DFT (LDA) predicts that silicon(II) sulfide [Cmc2₁] (remark: doubtful: the result may owe much to the strain of another method's geometry) has a density of states N(E) averaged over approximately EF ± 0.2 eV of 0.032 states/eV per atom.
DFT-HSE06 gives Li₃YSc₂S₃Te₃ [P31m] (-0.8% biaxial strain in the (10-10) plane) a cell parameter along the c axis of 6.835 Å, a crystallographic density Dx of 3.851 g/cm³, a mean distance to the closest neighbouring atom of 2.515 Å, a minimum first-shell distance around S of 2.365 Å, a d_max from S to its first coordination shell of 2.720 Å and a (101̄0) out-of-plane strain of 0.492 %.